Computed values

LDA run on titanium orthosilicate (Cmmm, #65) finished: hole effective mass (harmonic mean over directions) = 1.806 m₀
PBEsol run on Sr2ZrNbO6 (P4/mmm) finished: V/N = 13.5 Å³ per atom
PBE run on AuCuAl2O4 (P-6m2, #187) finished: electron band mass = 0.66 m₀
PBEsol run on MgCdZn2S4 (P3m1, #156) finished: V/N = 21.4 Å³ per atom